Computed values

Formula; Symmetry; Case; Theory; Remark; Result; experimental value
Cr2PAs; Pmn21; -; DFT (PBE); -; average volume per atom 13.2 Å^3/atom; -
Ru2Co2Ni; R3m; -; DFT (PBEsol); doubtful; "N(E) within ~0.2 eV of EF 1.294 states/eV per atom; spin polarization near EF -26.60 %"; -
SnSi4C5; R3m; -0.8% uniaxial strain along [0001]; MACE-MPA-0 (machine-learned potential); -; average volume per atom 11.6 Å^3/atom; -
Hf4C3N; R-3m; -2.4% biaxial strain in the (11-20) plane; DFT (PBEsol); -; "N(E) within ~0.2 eV of EF 0.145 states/eV per atom; avg. in-plane stress (+ = tension) -15.47 GPa"; -
SnReS3Se; P3m1; -; HSEsol; -; maximum local spin moment 2.025 μ_B; -
Mg2Cd4Se3Te3; P3m1; under 3 GPa pressure; PET-OMAD-S (machine-learned potential); -; average volume per atom 28.8 Å^3/atom; -
Ga2AlPAs2; I-4m2; -; DFT (PBEsol); -; electron effective mass m* 0.08 m₀; -
Zn2SSe; P3m1; under uniaxial strain of -1.5% in the [11-20] direction; PET-OMat-S (machine-learned potential); -; average volume per atom 21.8 Å^3/atom; -
LaRu2Si2; I4/mmm; -; DFT (LDA); -; N(E) within ~0.2 eV of EF 0.444 states/eV per atom; -
IGZO; R3m; under uniaxial strain of -1.5% in the [0001] direction; PBE0; -; calculated band gap 3.91 eV; unstrained InGaZnO4 (phase not stated): band gap = 3.4 eV
CaF2-type nickel disilicide; -; -; SCAN; -; calculated band gap 0.00 eV; -
In4NPSb2; R3m; at 1 GPa; DFT (r2SCAN); -; N(E) within ~0.2 eV of EF 0.126 states/eV per atom; -